First-principles data

Calculations on H2 adsorbed on amorphous WO3 with 4.1 OH per nm² (a model of tungsten's native oxide), carrying the product of O-H* + Ru(C6H6)(chd) → O-Ru(C6H6)(chd·H)* (slab cell with a surface area of 1.46 nm²) with transition-state theory on optB88-vdW//r²SCAN+rVV10 (remark: not checked against measurements; one patch of a glass that a learned potential made) yield a k<sub>B</sub> T² d ln k<sub>des</sub>/dT for molecular desorption at 250 °C of 0.03 eV, a 150 °C rate constant for desorption as the intact molecule, as log10(k/s⁻¹) of 11.7, a 250 °C rate constant for desorption as the intact molecule, as log10(k/s⁻¹) of 11.8, a 350 °C rate constant for desorption as the intact molecule, as log10(k/s⁻¹) of 11.9 and a 450 °C rate constant for desorption as the intact molecule, as log10(k/s⁻¹) of 11.9.
Calculations on tetrakis(dimethylamido)hafnium adsorbed on a full inhibitor layer of (dimethylamino)trimethylsilane (bound by SiMe3(NMe2) → SiC3H9* + C2H6N*; 1.2 per nm²), less one molecule per cell, on (2×1) oxygen-covered W(110) surface (½ ML in threefold sites) (slab cell with a surface area of 1.70 nm²) with transition-state theory on r²SCAN+rVV10 (remark: not checked against measurements; with estimated vibrations) yield a k<sub>B</sub> T² d ln k<sub>des</sub>/dT for molecular desorption at 250 °C of 2.81 eV, a log10 of the pre-exponential factor for molecular desorption in s⁻¹ at 250 °C of 24.1, a 150 °C rate constant for desorption as the intact molecule, as log10(k/s⁻¹) of -9.4, a 250 °C rate constant for desorption as the intact molecule, as log10(k/s⁻¹) of -3.0 and a 350 °C rate constant for desorption as the intact molecule, as log10(k/s⁻¹) of 1.4.
With transition-state theory on optB88-vdW//r²SCAN+rVV10, we obtain for MoOCl4 adsorbed on a-HfO<sub>2</sub> with 6.7 F/nm² (slab cell with a surface area of 1.19 nm²) (remark: not checked against measurements; one patch of a glass that a learned potential made; the slab has a lower form) a k<sub>B</sub> T² d ln k<sub>des</sub>/dT for molecular desorption at 250 °C of 1.44 eV, a 150 °C rate constant for desorption as the intact molecule, as log10(k/s⁻¹) of 0.5, a 250 °C rate constant for desorption as the intact molecule, as log10(k/s⁻¹) of 3.8, a 350 °C rate constant for desorption as the intact molecule, as log10(k/s⁻¹) of 6.0 and a 450 °C rate constant for desorption as the intact molecule, as log10(k/s⁻¹) of 7.6.
With transition-state theory on optB88-vdW//r²SCAN+rVV10, we obtain for tris(tert-butoxy)(hydroxy)silane adsorbed on a full inhibitor layer of (dimethylamino)trimethylsilane (bound by SiMe3(NMe2) + H* → SiC3H9* + C2H7N; 0.7 per nm²) on methylated amorphous SiO<sub>2</sub> with 2.8 × 10¹⁴ Si-CH<sub>3</sub>/cm² and 1.4 × 10¹⁴ OH/cm² (SiOCH model) (slab cell with a surface area of 1.45 nm²) (remark: not checked against measurements; one patch of a glass that a learned potential made; the slab may have a lower form; with estimated vibrations) a k<sub>B</sub> T² d ln k<sub>des</sub>/dT for molecular desorption at 250 °C of 1.16 eV, a 150 °C rate constant for desorption as the intact molecule, as log10(k/s⁻¹) of 5.8, a 250 °C rate constant for desorption as the intact molecule, as log10(k/s⁻¹) of 8.5 and a 350 °C rate constant for desorption as the intact molecule, as log10(k/s⁻¹) of 10.3.
Calculations on bis(ethylcyclopentadienyl)ruthenium adsorbed on a full inhibitor layer of aniline (bound by aniline → C6H6N* + ½ H2; 3.9 per nm²) on (2×1) oxygen-covered Mo(110) surface (½ ML in threefold sites) (slab cell with a surface area of 1.82 nm²) with transition-state theory on optB88-vdW//r²SCAN+rVV10 (remark: not checked against measurements; with estimated vibrations) yield a k<sub>B</sub> T² d ln k<sub>des</sub>/dT for molecular desorption at 250 °C of 0.75 eV, a 150 °C rate constant for desorption as the intact molecule, as log10(k/s⁻¹) of 9.3, a 250 °C rate constant for desorption as the intact molecule, as log10(k/s⁻¹) of 11.0 and a 350 °C rate constant for desorption as the intact molecule, as log10(k/s⁻¹) of 12.2.
Calculations on WOCl4 adsorbed on a full inhibitor layer of aniline (bound by aniline → C6H6N* + ½ H2; 4.5 per nm²), less one molecule per cell, on clean TiN(100) (slab cell with a surface area of 1.78 nm²) with transition-state theory on rev-vdW-DF2//r²SCAN+rVV10 (remark: not checked against measurements; with estimated vibrations) yield a k<sub>B</sub> T² d ln k<sub>des</sub>/dT for molecular desorption at 400 °C of 2.95 eV, a 250 °C rate constant for desorption as the intact molecule, as log10(k/s⁻¹) of -9.7, a 400 °C rate constant for desorption as the intact molecule, as log10(k/s⁻¹) of -3.3 and a 550 °C rate constant for desorption as the intact molecule, as log10(k/s⁻¹) of 0.7.
Calculations on WCl5 adsorbed on a full inhibitor layer of acetylacetone (enol) (bound by Hacac + OH* → C5H7O2* + H2O; 3.6 per nm²), less one molecule per cell, on amorphous Al2O3 with 7.2 OH per nm² (1.11 nm² cell) with transition-state theory on rev-vdW-DF2//r²SCAN+rVV10 (remark: not checked against measurements; one patch of a glass that a learned potential made; the slab has a lower form; with estimated vibrations) yield a k<sub>B</sub> T² d ln k<sub>des</sub>/dT for molecular desorption at 400 °C of 0.94 eV, a 250 °C rate constant for desorption as the intact molecule, as log10(k/s⁻¹) of 8.8, a 400 °C rate constant for desorption as the intact molecule, as log10(k/s⁻¹) of 10.8 and a 550 °C rate constant for desorption as the intact molecule, as log10(k/s⁻¹) of 12.1.
With transition-state theory on optB88-vdW//r²SCAN+rVV10, we obtain for bis(ethylcyclopentadienyl)ruthenium adsorbed on a full inhibitor layer of CF3C2H4SH (bound by CF3C2H4SH → C3H4SF3* + ½ H2; 5.7 per nm²), less one molecule per cell, on bare Ru(0001) (1.57 nm² cell) (remark: not checked against measurements; the reference layer relaxed to a lower form; with estimated vibrations) a k<sub>B</sub> T² d ln k<sub>des</sub>/dT for molecular desorption at 250 °C of 0.84 eV, a 150 °C rate constant for desorption as the intact molecule, as log10(k/s⁻¹) of 8.2, a 250 °C rate constant for desorption as the intact molecule, as log10(k/s⁻¹) of 10.2 and a 350 °C rate constant for desorption as the intact molecule, as log10(k/s⁻¹) of 11.4.
With transition-state theory on rev-vdW-DF2//r²SCAN+rVV10, we obtain for tetrakis(ethylmethylamido)hafnium adsorbed on bare TiC(100) (1.21 nm² cell) (remark: not checked against measurements; crowded by its periodic images) a k<sub>B</sub> T² d ln k<sub>des</sub>/dT for molecular desorption at 250 °C of 1.99 eV, a 150 °C rate constant for desorption as the intact molecule, as log10(k/s⁻¹) of 0.8, a 250 °C rate constant for desorption as the intact molecule, as log10(k/s⁻¹) of 5.4, a 350 °C rate constant for desorption as the intact molecule, as log10(k/s⁻¹) of 8.4 and a 450 °C rate constant for desorption as the intact molecule, as log10(k/s⁻¹) of 10.6.
Calculations on MoO2Br2 adsorbed on distorted cubic TaN(100), bare (slab cell with a surface area of 1.54 nm²) with transition-state theory on r²SCAN+rVV10 (remark: not checked against measurements; the ideal slab's distortion is peculiar to this cell) yield a k<sub>B</sub> T² d ln k<sub>des</sub>/dT for molecular desorption at 250 °C of 6.65 eV, a log10 of the pre-exponential factor for molecular desorption in s⁻¹ at 250 °C of 19.5, a 150 °C rate constant for desorption as the intact molecule, as log10(k/s⁻¹) of -59.8, a 250 °C rate constant for desorption as the intact molecule, as log10(k/s⁻¹) of -44.6, a 350 °C rate constant for desorption as the intact molecule, as log10(k/s⁻¹) of -34.3 and a 450 °C rate constant for desorption as the intact molecule, as log10(k/s⁻¹) of -26.9.
Calculations on MoO2Cl2 adsorbed on a full inhibitor layer of butanethiol (bound by BuSH + NH2* → C4H9S* + NH3; 3.4 per nm²), less one molecule per cell, on Si(100)-(2×1) with one Si–NH<sub>2</sub> and one Si–H per dimer and all Si–NH<sub>2</sub> sites along the same edge of the row (slab cell with a surface area of 1.18 nm²) with transition-state theory on HSE06-D3(BJ)//r²SCAN+rVV10 (remark: not checked against measurements; with estimated vibrations) yield a k<sub>B</sub> T² d ln k<sub>des</sub>/dT for molecular desorption at 400 °C of 1.28 eV, a 250 °C rate constant for desorption as the intact molecule, as log10(k/s⁻¹) of 3.8, a 400 °C rate constant for desorption as the intact molecule, as log10(k/s⁻¹) of 6.6 and a 550 °C rate constant for desorption as the intact molecule, as log10(k/s⁻¹) of 8.3.
Calculations on H2O adsorbed on a full inhibitor layer of bis(dimethylamino)dimethylsilane (bound by SiMe2(NMe2)2 + H* → SiC4H12N* + C2H7N; 2.0 per nm²) on amorphous MoO<sub>3</sub> slab with a surface OH density of 4.1 per nm², modeling the native oxide on molybdenum (slab cell with a surface area of 1.46 nm²) with transition-state theory on r²SCAN+rVV10 (remark: this method missed its lab check on layers' densities and losses; one patch of a glass that a learned potential made) yield a k<sub>B</sub> T² d ln k<sub>des</sub>/dT for molecular desorption at 250 °C of 0.78 eV, a log10 of the pre-exponential factor for molecular desorption in s⁻¹ at 250 °C of 16.5, a 150 °C rate constant for desorption as the intact molecule, as log10(k/s⁻¹) of 7.2, a 250 °C rate constant for desorption as the intact molecule, as log10(k/s⁻¹) of 9.0, a 350 °C rate constant for desorption as the intact molecule, as log10(k/s⁻¹) of 10.2 and a 450 °C rate constant for desorption as the intact molecule, as log10(k/s⁻¹) of 11.0.